Computed values

compound & theory & remark & energy of reaction with all species adsorbed separately [eV] \\
\hline
surface decomposition of CHOH* to HCO* + H* on the Si termination of Mo$_5$Si$_3$(110) & r2SCAN+rVV10//rev-vdW-DF2 & not checked against measurements & -0.76 \\